Simulation summary

PBEsol on HSE06 geometries run on low quartz (SiO2), carbon atom occupying an oxygen lattice site next to a phosphorus atom occupying a silicon lattice site, charge state +1, total spin 1, approximate point group C1 (remark: such values missed their lab check; not corrected for spin contamination) finished: spin-spin contribution to the zero-field splitting D = 21167 MHz, absolute value of the rhombic ZFS parameter E (spin-spin part) = 210 MHz
r²SCAN on HSE06 geometries run on C [Fd-3m], N on C's site next to a vacancy of C, charge -1, spin 1, about C3v symmetry (remark: such values missed their lab check; not corrected for spin contamination) finished: spin-spin contribution to the zero-field splitting D = 3289 MHz, absolute value of the rhombic ZFS parameter E (spin-spin part) = 0.00 MHz
DD-PBE0 on HSE06 geometries run on 4H-SiC, zinc atom occupying a silicon lattice site, 4H polytype, charge state 0, S = 1, hexagonal Si site, approximately Cs symmetry (remark: such values missed their lab check; not corrected for spin contamination; values under 150 MHz may be the supercell's) finished: spin-spin contribution to the zero-field splitting D = 1796 MHz, absolute value of the rhombic ZFS parameter E (spin-spin part) = 16 MHz
r²SCAN on HSE06 geometries run on B1 MgO, carbon atom occupying an oxygen lattice site, charge: +1 e, spin state: S = 3/2, approximate point group: m-3m (Oh) (remark: such values missed their lab check; not corrected for spin contamination; values under 150 MHz may be the supercell's) finished: spin-spin contribution to the zero-field splitting D = -1 MHz, absolute value of the rhombic ZFS parameter E (spin-spin part) = 0.00 MHz
PBEsol on HSE06 geometries run on wurtzite AlN, aluminum antisite on the nitrogen site, 0 charge state, spin-1, near-C_3v symmetry (remark: such values missed their lab check; not corrected for spin contamination) finished: spin-spin contribution to the zero-field splitting D = 3247 MHz, absolute value of the rhombic ZFS parameter E (spin-spin part) = 0.00 MHz
HSE06 hybrid DFT run on Si-I, substitutional carbon impurity next to a carbon interstitial defect, 0 charge state, S = 1, approximate D2d symmetry (remark: such values missed their lab check; not corrected for spin contamination) finished: spin-spin contribution to the zero-field splitting D = -493 MHz, absolute value of the rhombic ZFS parameter E (spin-spin part) = 0.00 MHz